Computed values

Formula, Symmetry, System, Theory, Volume per atom [Å³ per atom]
W3Ti2Si2C7, R3m, at 6 GPa, DFT-r2SCAN, 11.9
GaPt6Nb, P4/mmm, -, DFT-PBEsol, 15.1